Relaxed structures from a DFT study of interstitial Cu at the P core of the 30° Shockley partial in BP (F-43m)

They can include metastable forms and reference structures, such as a clean host or a free molecule. Learned potentials proposed many of the starting structures, and made any amorphous part.

Carriers that the clean core traps (288 B and 288 P atoms, charge -2), relaxed in r2SCAN:
576
Lattice="17.1489 -15.7539 0.7958 16.2748 15.7539 -0.6512 0 0 12.8304" pbc="T T T"
P 10.006 7.533 -0.246
B 11.877 8.186 -0.155
B 22.997 8.204 -0.195
P 13.769 4.904 -0.101
P 19.337 4.913 -0.082
B 15.623 5.56 -0.081
B 21.174 5.578 -0.125
P 15.609 7.525 -0.094
P 21.159 7.534 -0.134
B 17.463 8.179 -0.09
P 17.473 10.144 -0.068
P 11.893 10.162 -0.136
B 13.768 10.806 -0.076
B 19.325 10.799 -0.086
P 17.544 2.289 -0.013
B 13.812 2.939 -0.046
B 19.378 2.951 -0.039
P 13.815 12.773 -0.013
P 19.361 12.764 -0.036
B 15.687 13.43 0.012
P 10.251 -0.355 0.137
P 15.794 -0.333 0.085
B 12.082 0.307 0.09
B 17.623 0.324 0.065
B 10.346 -2.322 0.238
B 21.469 -2.281 0.212
P 23.419 -5.552 0.361
B 8.566 -4.964 0.383
B 25.289 -4.867 0.449
P 8.537 -3.018 0.375
P 25.292 -2.863 0.407
P 6.721 -5.608 0.471
B 4.933 -2.336 0.576
B 27.209 -2.255 0.729
P 5.039 -0.354 0.712
B 3.218 0.32 0.768
P 32.957 -0.336 0.926
B 31.144 0.334 0.97
P 3.373 2.298 0.95
B 5.271 2.939 1.026
P 27.364 -0.284 1.089
P 5.308 4.911 1.099
B 27.599 3.023 1.228
P 27.62 4.965 1.257
B 7.19 5.544 1.253
B 9.069 8.208 1.323
P 9.123 2.223 1.428
P 25.767 2.396 1.411
P 10.958 4.89 1.425
B 23.935 5.613 1.373
P 23.925 7.555 1.379
B 10.988 2.917 1.492
B 22.141 2.969 1.505
P 16.56 4.906 1.532
P 22.106 4.929 1.466
B 12.821 5.556 1.483
B 18.405 5.562 1.521
P 12.812 7.528 1.465
P 18.388 7.523 1.51
B 14.676 8.18 1.506
B 20.232 8.178 1.483
P 14.69 10.149 1.528
P 20.235 10.134 1.501
B 16.552 10.802 1.545
B 20.405 0.333 1.642
P 14.762 2.284 1.58
P 20.317 2.298 1.565
B 16.605 2.942 1.578
P 16.594 12.768 1.602
B 18.452 13.427 1.593
B 16.823 -12.773 1.745
P 13.026 -0.34 1.704
P 18.576 -0.329 1.672
P 24.075 -0.275 1.668
B 9.287 0.283 1.719
B 14.857 0.32 1.676
P 14.966 -13.435 1.753
P 16.868 -10.809 1.805
B 18.729 -10.156 1.822
P 18.745 -8.189 1.847
B 15.036 -7.53 1.842
P 15.019 -5.569 1.831
B 16.865 -4.914 1.821
P 11.275 -2.967 1.84
P 16.822 -2.951 1.775
B 13.106 -2.304 1.784
B 18.665 -2.294 1.772
B 13.186 -10.139 1.853
P 13.19 -8.184 1.87
B 20.609 -7.538 1.888
P 20.601 -5.566 1.871
B 11.317 -4.929 1.881
B 22.462 -4.903 1.93
P 22.43 -2.93 1.864
B 24.282 -2.233 1.922
P 24.353 -8.218 2.029
B 9.499 -7.555 1.961
P 9.486 -5.609 1.965
B 7.632 -2.409 2.023
B 25.761 0.536 1.986
P 26.232 -5.554 2.097
B 5.799 -4.971 2.103
P 5.811 -3.026 2.143
B 28.115 -4.923 2.252
P 28.153 -2.95 2.32
B 5.944 0.303 2.341
B 30.054 -2.315 2.394
P 7.659 -0.522 2.358
P 2.276 -0.339 2.362
B 0.452 0.328 2.41
P 30.239 -0.335 2.559
B 28.462 0.336 2.635
P 6.195 2.256 2.639
P 28.512 2.331 2.776
B 8.121 2.86 2.941
P 8.128 4.86 2.905
B 26.7 5.619 2.88
B 24.839 3.117 2.978
P 24.84 5.018 2.972
B 10.002 5.543 2.993
P 10.004 7.533 2.962
B 23.002 8.183 3.013
P 11.961 2.265 3.14
P 23.056 2.335 3.113
P 13.767 4.903 3.106
P 19.34 4.909 3.124
B 15.622 5.559 3.126
B 21.178 5.572 3.082
P 15.608 7.524 3.113
P 21.16 7.527 3.073
B 11.875 8.187 3.054
B 17.461 8.178 3.118
P 17.47 10.143 3.139
P 11.891 10.165 3.074
B 13.765 10.807 3.135
B 19.321 10.796 3.122
B 23.09 0.355 3.218
P 17.55 2.288 3.192
B 13.811 2.937 3.161
B 19.384 2.948 3.167
P 13.809 12.775 3.199
P 19.353 12.762 3.174
B 15.681 13.43 3.223
P 17.728 -13.441 3.335
P 15.807 -0.333 3.287
P 21.304 -0.316 3.281
B 12.092 0.302 3.302
B 17.639 0.324 3.269
B 14.072 -12.762 3.383
B 19.603 -12.782 3.359
P 14.102 -10.801 3.436
P 19.652 -10.816 3.426
B 15.951 -10.149 3.419
P 15.961 -8.186 3.441
B 17.815 -7.533 3.446
P 17.802 -5.569 3.434
B 14.089 -4.918 3.434
P 14.046 -2.957 3.39
P 19.612 -2.95 3.401
B 15.883 -2.297 3.366
B 21.458 -2.28 3.423
P 10.255 -0.355 3.356
B 21.527 -10.171 3.487
P 10.426 -8.196 3.544
P 21.545 -8.195 3.507
B 12.266 -7.533 3.485
P 12.25 -5.578 3.474
B 19.655 -4.915 3.455
B 10.344 -2.327 3.45
B 23.417 -7.542 3.599
P 23.42 -5.553 3.567
B 8.573 -4.99 3.603
P 8.543 -3.051 3.595
P 25.304 -2.875 3.609
P 6.724 -5.623 3.68
B 25.294 -4.872 3.654
B 4.923 -2.338 3.785
B 27.232 -2.266 3.919
P 5.001 -0.349 3.916
B 25.797 0.531 3.873
B 3.195 0.323 3.99
P 27.474 -0.298 4.188
P 32.94 -0.336 4.152
B 31.12 0.333 4.2
P 3.366 2.303 4.162
B 5.264 2.947 4.234
P 5.305 4.916 4.308
B 27.614 3.028 4.405
P 25.792 2.39 4.476
P 27.625 4.966 4.454
B 7.188 5.547 4.461
B 9.068 8.21 4.532
P 9.122 2.219 4.64
P 10.957 4.888 4.632
B 23.934 5.611 4.608
P 23.926 7.55 4.606
B 10.99 2.912 4.699
B 22.137 2.969 4.723
P 16.561 4.906 4.738
P 22.104 4.928 4.682
B 12.821 5.554 4.69
B 18.406 5.561 4.728
P 12.812 7.526 4.672
P 18.387 7.521 4.717
B 14.676 8.178 4.713
B 20.231 8.174 4.689
P 14.69 10.145 4.735
P 20.231 10.129 4.708
P 24.179 -0.269 4.764
P 14.767 2.284 4.785
P 20.314 2.297 4.781
B 16.608 2.943 4.784
B 16.551 10.799 4.753
P 16.591 12.765 4.809
B 18.444 13.425 4.801
P 13.049 -0.342 4.903
P 18.568 -0.33 4.896
B 14.872 0.32 4.879
B 20.39 0.332 4.872
P 14.961 -13.435 4.966
B 16.819 -12.773 4.957
P 16.866 -10.808 5.014
B 18.728 -10.155 5.031
B 15.037 -7.53 5.049
P 15.021 -5.57 5.038
B 16.865 -4.915 5.029
P 11.288 -2.976 5.042
P 16.822 -2.952 4.983
B 13.116 -2.308 4.989
B 18.664 -2.295 4.983
B 9.3 0.274 4.971
B 13.189 -10.137 5.056
P 13.192 -8.184 5.076
P 18.745 -8.188 5.054
B 20.609 -7.535 5.096
P 20.604 -5.563 5.078
B 11.324 -4.939 5.087
B 22.468 -4.898 5.135
P 22.441 -2.921 5.067
B 24.305 -2.226 5.113
P 24.352 -8.216 5.237
B 9.505 -7.574 5.17
P 9.499 -5.639 5.17
B 7.632 -2.445 5.247
P 26.229 -5.551 5.307
B 5.795 -4.98 5.308
P 5.799 -3.036 5.352
B 28.109 -4.918 5.465
P 28.143 -2.941 5.537
B 5.912 0.306 5.544
B 30.038 -2.309 5.609
P 7.629 -0.546 5.592
P 2.26 -0.34 5.571
B 0.453 0.33 5.616
P 30.153 -0.324 5.793
P 6.189 2.263 5.847
B 28.31 0.36 5.872
P 28.467 2.338 5.988
B 8.124 2.868 6.148
P 8.127 4.865 6.112
B 26.709 5.599 6.088
B 24.901 2.962 6.177
P 24.874 4.934 6.175
B 10.003 5.543 6.2
P 10.004 7.533 6.168
B 22.996 8.193 6.22
P 11.973 2.271 6.344
P 23.082 2.315 6.315
P 13.771 4.905 6.313
P 19.336 4.911 6.332
B 15.624 5.56 6.334
B 21.173 5.574 6.29
P 15.608 7.525 6.321
P 21.157 7.528 6.281
B 11.876 8.186 6.26
B 17.462 8.178 6.326
P 17.469 10.141 6.347
P 11.892 10.162 6.279
B 13.766 10.805 6.339
B 19.319 10.794 6.33
B 23.225 0.359 6.4
P 17.546 2.288 6.401
B 13.819 2.941 6.367
B 19.379 2.95 6.376
P 13.812 12.772 6.403
P 19.344 12.758 6.381
B 15.682 13.429 6.428
P 17.729 -13.439 6.544
P 15.803 -0.334 6.499
P 21.376 -0.319 6.469
B 12.132 0.309 6.495
B 17.628 0.323 6.48
B 14.05 -12.768 6.594
B 19.6 -12.777 6.569
P 14.093 -10.804 6.645
P 19.651 -10.813 6.634
B 15.947 -10.151 6.627
P 15.96 -8.187 6.649
P 17.802 -5.568 6.642
B 14.09 -4.921 6.643
P 14.048 -2.959 6.598
P 19.617 -2.946 6.607
B 15.883 -2.298 6.575
B 21.469 -2.282 6.627
P 10.33 -0.361 6.557
B 21.525 -10.169 6.697
P 21.545 -8.194 6.716
B 12.267 -7.54 6.693
B 17.814 -7.533 6.654
P 12.252 -5.584 6.683
B 19.657 -4.913 6.662
B 10.366 -2.341 6.653
P 10.428 -8.212 6.754
B 23.416 -7.54 6.807
P 23.418 -5.551 6.776
B 8.584 -5.027 6.794
P 8.574 -3.109 6.787
P 25.292 -2.862 6.823
P 6.722 -5.623 6.885
B 25.289 -4.866 6.865
B 4.909 -2.342 6.99
B 27.209 -2.254 7.144
P 4.957 -0.344 7.12
B 3.164 0.329 7.197
P 32.946 -0.336 7.343
B 31.137 0.335 7.386
P 3.361 2.305 7.371
B 5.266 2.942 7.449
P 27.364 -0.284 7.505
P 5.305 4.914 7.517
B 27.599 3.022 7.645
P 27.62 4.963 7.674
B 7.189 5.546 7.67
B 9.069 8.208 7.738
P 9.143 2.232 7.842
P 25.767 2.395 7.827
P 10.963 4.895 7.838
B 23.935 5.609 7.789
P 23.927 7.549 7.795
B 11.003 2.924 7.903
B 22.142 2.968 7.921
P 16.562 4.906 7.947
P 22.106 4.927 7.881
B 12.825 5.559 7.897
B 18.406 5.562 7.937
P 12.814 7.53 7.88
P 18.388 7.523 7.925
B 14.677 8.181 7.921
B 20.233 8.177 7.897
P 14.689 10.149 7.944
P 20.234 10.132 7.915
P 14.768 2.285 7.995
P 20.317 2.297 7.981
B 16.609 2.944 7.993
B 16.55 10.801 7.961
P 16.589 12.767 8.018
B 18.443 13.427 8.011
P 7.657 -0.549 8.082
P 13.05 -0.342 8.118
P 18.576 -0.33 8.089
P 24.074 -0.275 8.084
B 9.378 0.286 8.132
B 14.872 0.321 8.091
B 20.406 0.333 8.058
P 14.963 -13.434 8.169
B 16.819 -12.772 8.162
P 16.866 -10.808 8.221
B 18.727 -10.155 8.239
P 15.02 -5.57 8.248
B 16.866 -4.914 8.237
P 16.823 -2.951 8.191
B 13.119 -2.308 8.198
B 18.666 -2.294 8.188
B 13.187 -10.14 8.269
P 13.191 -8.185 8.287
P 18.744 -8.188 8.263
B 15.036 -7.53 8.258
B 20.608 -7.536 8.305
P 20.601 -5.566 8.287
B 11.325 -4.941 8.295
B 22.462 -4.903 8.345
P 11.293 -2.979 8.255
P 22.43 -2.929 8.279
B 24.282 -2.233 8.338
P 24.352 -8.216 8.444
B 9.506 -7.574 8.376
P 9.5 -5.638 8.38
B 7.654 -2.45 8.389
B 25.761 0.536 8.403
P 26.232 -5.553 8.512
B 5.801 -4.975 8.513
P 5.811 -3.028 8.549
B 28.115 -4.923 8.668
P 28.152 -2.95 8.736
B 5.994 0.287 8.707
B 30.053 -2.315 8.811
P 2.253 -0.34 8.786
B 0.437 0.33 8.829
P 30.237 -0.335 8.976
P 6.215 2.248 9.046
B 28.461 0.336 9.053
P 28.512 2.331 9.193
P 8.133 4.862 9.317
B 26.7 5.619 9.3
B 8.135 2.862 9.354
B 24.839 3.117 9.394
P 24.84 5.018 9.389
B 10.006 5.545 9.407
P 10.005 7.534 9.377
B 23.003 8.184 9.426
P 23.056 2.335 9.529
P 13.77 4.906 9.521
P 19.34 4.91 9.54
B 15.624 5.561 9.541
B 21.179 5.572 9.497
P 15.609 7.526 9.529
P 21.161 7.528 9.488
B 11.876 8.188 9.469
B 17.463 8.18 9.533
P 11.891 10.165 9.49
B 19.324 10.799 9.535
B 23.09 0.355 9.634
P 11.968 2.273 9.553
P 17.55 2.289 9.609
B 13.816 2.941 9.575
B 19.384 2.948 9.583
P 17.473 10.144 9.554
B 13.766 10.807 9.551
P 13.809 12.775 9.616
P 19.359 12.765 9.585
B 15.681 13.43 9.641
P 15.806 -0.332 9.708
P 21.304 -0.316 9.697
B 12.104 0.308 9.699
B 17.639 0.324 9.687
P 17.724 -13.44 9.753
B 14.071 -12.762 9.801
B 19.599 -12.78 9.78
P 19.65 -10.814 9.843
B 15.95 -10.148 9.836
P 14.047 -2.956 9.809
P 19.612 -2.949 9.818
B 15.883 -2.297 9.784
B 21.458 -2.28 9.839
P 10.288 -0.358 9.76
P 14.101 -10.801 9.853
B 21.526 -10.172 9.905
P 15.961 -8.185 9.858
P 21.545 -8.195 9.924
B 12.267 -7.533 9.903
B 17.814 -7.532 9.863
P 12.251 -5.579 9.894
P 17.801 -5.568 9.851
B 14.09 -4.918 9.852
B 19.654 -4.914 9.871
B 10.359 -2.33 9.856
P 10.427 -8.196 9.966
B 23.417 -7.542 10.015
P 23.42 -5.553 9.983
B 8.578 -4.993 9.991
P 8.558 -3.056 9.984
P 25.304 -2.875 10.024
P 6.727 -5.621 10.091
B 25.294 -4.872 10.069
B 4.931 -2.335 10.193
B 27.232 -2.267 10.334
P 5.032 -0.348 10.321
B 25.797 0.532 10.29
B 3.207 0.319 10.385
P 27.473 -0.298 10.604
P 32.939 -0.336 10.573
B 31.119 0.333 10.619
P 3.373 2.297 10.573
B 5.277 2.93 10.65
P 5.31 4.907 10.72
B 27.614 3.029 10.823
P 25.792 2.39 10.892
P 27.624 4.968 10.872
B 7.191 5.544 10.875
B 9.068 8.209 10.947
P 10.962 4.894 11.047
B 23.934 5.615 11.024
P 23.925 7.557 11.022
P 9.14 2.227 11.051
B 10.997 2.923 11.114
B 22.137 2.971 11.139
P 22.105 4.931 11.098
B 12.824 5.558 11.105
B 18.406 5.563 11.143
P 12.815 7.529 11.087
P 18.389 7.524 11.132
B 14.678 8.18 11.128
B 20.233 8.179 11.103
P 20.237 10.135 11.121
P 24.179 -0.269 11.18
P 14.764 2.285 11.203
P 20.314 2.298 11.197
B 16.606 2.943 11.2
P 16.561 4.906 11.154
P 14.693 10.147 11.151
B 16.554 10.801 11.168
P 16.598 12.767 11.224
B 18.455 13.427 11.215
P 7.62 -0.524 11.304
P 13.029 -0.34 11.327
P 18.567 -0.329 11.313
B 9.343 0.284 11.338
B 14.859 0.321 11.297
B 20.39 0.332 11.288
P 14.96 -13.435 11.383
B 16.819 -12.773 11.375
P 16.866 -10.809 11.43
B 18.728 -10.155 11.448
B 16.865 -4.914 11.445
P 16.82 -2.951 11.401
B 13.109 -2.304 11.406
B 18.663 -2.294 11.399
B 13.189 -10.136 11.473
P 13.191 -8.182 11.494
P 18.745 -8.188 11.471
B 15.036 -7.529 11.466
B 20.61 -7.535 11.512
P 15.019 -5.569 11.456
P 20.604 -5.563 11.494
B 11.319 -4.931 11.504
P 11.28 -2.97 11.464
P 22.441 -2.921 11.483
B 24.305 -2.226 11.528
B 9.499 -7.555 11.588
P 9.488 -5.61 11.59
B 22.468 -4.898 11.551
B 7.646 -2.411 11.604
P 24.353 -8.217 11.651
P 26.229 -5.551 11.722
B 5.802 -4.969 11.72
P 5.819 -3.023 11.755
B 28.11 -4.918 11.88
P 28.143 -2.941 11.953
B 30.038 -2.309 12.025
P 2.287 -0.34 11.983
B 0.47 0.328 12.03
B 6.003 0.293 11.961
P 30.154 -0.325 12.21
B 28.311 0.36 12.289
P 6.212 2.25 12.26
P 28.467 2.337 12.404
P 8.132 4.862 12.525
B 26.706 5.607 12.504
B 8.129 2.864 12.561
B 24.901 2.964 12.593
P 24.873 4.937 12.591
B 10.005 5.544 12.615
P 23.082 2.316 12.73
B 23.225 0.359 12.815
P 11.962 2.27 12.764
P 21.376 -0.318 12.884
P 17.735 -13.441 12.958
B 14.051 -12.769 13.01
B 19.607 -12.782 12.982
P 19.654 -10.817 13.048
B 15.947 -10.151 13.043
P 14.041 -2.956 13.016
P 19.617 -2.946 13.023
B 15.878 -2.297 12.991
P 14.094 -10.804 13.061
B 21.529 -10.174 13.109
P 15.96 -8.187 13.065
P 21.547 -8.197 13.13
B 12.264 -7.535 13.109
B 17.814 -7.533 13.07
P 12.246 -5.577 13.1
P 17.802 -5.568 13.057
B 14.086 -4.918 13.059
B 19.657 -4.913 13.078
P 10.423 -8.199 13.171
B 23.417 -7.542 13.222
